Calculated properties

Within vdW-DF2, ZnMe2 adsorbed on bare RuAl(110) (molecular adsorption, coverage 1.00 nm⁻²) (remark: at best metastable, as a reacted form is lower in r2SCAN+rVV10) is found to have a shortest bond from adsorbate Zn to surface Ru of 2.66 Å.
Within rev-vdW-DF2, ZnF2 on Ru(0001) is found to have a shortest bond from adsorbate Zn to surface Ru of 2.48 Å, a shortest bond from adsorbate F to surface Ru of 2.13 Å and a Zn-F bond length within the adsorbate of 2.00 Å.